First-principles data

| compound | space group | case | functional | remark | net spin moment [μB per atom] |
|---|---|---|---|---|---|
| hexagonal TiMnPb | P6₃/mmc | - | vdW-DF | doubtful | 0.7 |
| Gd3ScO | Pm-3m | - | DFT (LDA) | not the ground state | 4.3 |
| inverse Heusler Mn2RuSn | F-43m | -1% biaxial strain in the (111) plane | DFT (PBEsol) | doubtful | 0.5 |
| trigonal SrCrF₆ | P312 | - | HISS | - | 0.2 |
| tetragonal NiZnAl | P4₂/mmc | in the unit cell of NiZnGa | AM05 | - | 0.0 |
| rhombohedral NiSnF₆ | R3̄ | -2% [0001] uniaxial strain | r2SCAN-L | - | 0.2 |
| AgMnO2 | C2/m | +1% biaxial strain in the (100) plane | TPSS | not the ground state | 1.0 |
| monoclinic Zr₂CrMn₂Fe | C2/m | - | vdW-DF-cx | doubtful | 0.5 |
| cubic Ca₂ZrFeO₆ | Fm3̄m | - | vdW-DF | - | 0.2 |
| tetragonal YMnSi | P4/nmm | - | revTPSS | - | 0.7 |
| trigonal PbRuTeO₆ | P312 | at 10 GPa | DFT (r2SCAN) | - | 0.2 |
| cubic TiIn₆ | Fm3̄m | in the unit cell of ZrIn₆ | WC | doubtful | 0.0 |